monoclinic Zn2Ge2AsP3 (space group C2), temperature: 300
functional: Boltzmann equation in PET-MAD, on a structure that the potential relaxed and DFT didn't
fractional contribution of the wave-like channel to κ_ph at T = 300 K from the BTE using a machine-learning potential (MLP): 0.00 %
fraction of the scattering of heat-carrying phonons arising from four-phonon (4ph) processes at 300 K in a Boltzmann transport calculation with a machine learning interatomic potential (MLIP): 8.0 %
phonon mean free path at 50% cumulative lattice thermal conductivity at 300 K (BTE, machine-learning potential): 298.1 nm
κ_lat (a axis, 300 K, MLIP-BTE): 27.44 W m⁻¹ K⁻¹
κ_lat along the b axis at 300 K from the phonon Boltzmann equation with a machine-learned potential: 26.19 W m⁻¹ K⁻¹
lattice thermal conductivity along the c axis at 300 K (BTE, MLIP): 28.59 W m⁻¹ K⁻¹

triclinic Na2Se2O7 (space group P-1), temperature: 300
functional: Boltzmann equation in PET-MAD, on a structure that the potential relaxed and DFT didn't
fractional contribution of the wave-like channel to κ_ph at T = 300 K from the BTE using a machine-learning potential (MLP): 36.00 %
fraction of the scattering of heat-carrying phonons arising from four-phonon (4ph) processes at 300 K in a Boltzmann transport calculation with a machine learning interatomic potential (MLIP): 23.0 %
phonon mean free path at 50% cumulative lattice thermal conductivity at 300 K (BTE, machine-learning potential): 4.9 nm
κ_lat (a axis, 300 K, MLIP-BTE): 0.80 W m⁻¹ K⁻¹
κ_lat along the b axis at 300 K from the phonon Boltzmann equation with a machine-learned potential: 1.03 W m⁻¹ K⁻¹
lattice thermal conductivity along the c axis at 300 K (BTE, MLIP): 1.02 W m⁻¹ K⁻¹